At the HSE06 level, Mg4Te3S [Pmn21] shows a calculated smallest valence-to-conduction band separation at the same k-point of 3.35 eV and a calculated E$_{g}$^SOC of 3.13 eV.
According to r²SCAN, the (101) face of Sm$_{2}$Ir$_{2}$Ge [Immm] has a surface energy per unit area of 1.3 J/m².
At the r2SCAN+U level, Ca3CuNi4(SO4)8 [P-1] (remark: the magnetic order is undecided) shows a net magnetization of 0.0 Bohr magnetons per atom.
According to r²SCAN, the (2-1-11) surface of Zr6O2N [P-31m] has a surface energy per unit area of 1.6 J/m².
According to r²SCAN, the (11-21) face of WC-type RuB has a H$_{2}$O adsorption energy (r2SCAN) of -0.86 eV, a NH$_{3}$ adsorption energy (r2SCAN) of -1.24 eV and a ΔE$_{ad}$(H$_{2}$O) − ΔE$_{ad}$(NH$_{3}$) from DFT with r²SCAN of 0.384 eV.
At the HSE06 with spin-orbit coupling where it matters, at 300 K level, SrO3 [Aea2] shows a conduction-band DOS effective mass from HSE06 of 1.19 m₀.
At the r2SCAN+rVV10 level, the (01-12) face of InGe$_{2}$SbTe$_{5}$ [P3m1] shows a surface energy per unit area of 0.4 J/m².
At the r2SCAN with spin-orbit coupling level, Cu3TaTe4 [P-43m] shows a uniaxial spin fraction at the CB edge (r2SCAN) of 50 %, a r2SCAN overall share of conduction-band-edge spins along a single axis of 33 % and a valley splitting at the valence band maximum (r2SCAN) of 0.000 meV.
According to HSE06, Al$_{2}$GeTe [Pna2$_{1}$] has a calculated bandgap energy of 1.6 eV.
According to r²SCAN, the (001) surface of Zr2CoNi [Amm2] has a surface energy per unit area of 1.6 J/m².
According to r²SCAN, LaZnAl [C2/m] has a mean formation energy of a set of vacancies of 1.55 eV.
At the HSE06 level, α-quartz-type BPO$_{4}$ shows a calculated bandgap energy of 9.4 eV.
According to r²SCAN, the (201) surface of CaThMn4Ge4 [Cmmm] has a surface energy per unit area of 1.2 J/m².
At the r2SCAN with spin-orbit coupling level, ordered AgIn$_{0.5}$Al$_{0.5}$Se$_{2}$ [I-4] shows a r²SCAN-calculated overall uniaxial share of spin polarisation at the valence band edge of 50 %, a spin splitting at the bottom of the conduction band with the r2SCAN meta-GGA of 0.000 meV, a CBM k-linear spin-splitting strength (r2SCAN+SOC) of 0.05 eV Å, a Rashba character of the spin texture around the conduction band minimum in r²SCAN of 0.00 % and a valley splitting at the valence band maximum (r2SCAN) of 0.000 meV.
According to r²SCAN, Pt$_{15}$GeB$_{16}$ [Cm] has a net magnetization of 0.0 Bohr magnetons per atom.
According to r²SCAN, Co3Ir5 [C2/c] has a net magnetization of 0.9 Bohr magnetons per atom.
At the HSE06 level, cation-ordered rock salt Li$_{3}$NbO$_{4}$ shows a calculated bandgap energy of 5.5 eV.
Experiment gives Zn2SiO4 (willemite, R-3) a band gap of 5.4 eV. According to HSE06, Zn$_{2}$SiO$_{4}$ phase IV has a calculated bandgap energy of 4.6 eV.
At the r²SCAN level, CeMg$_{2}$Rh [Cmcm] (treated as non-magnetic) shows an average volume per atom of 22 A^3/atom.
According to r²SCAN, Cu64O [F-43m] (no spin) has a crystallographic density D$_{x}$ of 9.08 g/cm³, a cohesive energy of 3.87 eV/atom and a D(E$_{F}$) of 0.223 per eV per atom.
According to r²SCAN, Ba3(BO3)(PO4) [P63mc] has a formation energy per atom of -3.1 eV/atom.
At the HSE06 with spin-orbit coupling where it matters, at 300 K level, BaAs$_{2}$P [C2/m] (carriers: holes) shows a valence-band DOS effective mass m$_{d}$* from HSE06 of 1.05 m₀.
At the r²SCAN level, Ir2Sn2Si [P63/mmc] shows an average volume per atom of 19 A^3/atom.
At the r2SCAN+rVV10 level, the (001) surface of Sn3S4 [C2/m] shows a surface energy per unit area of 0.2 J/m².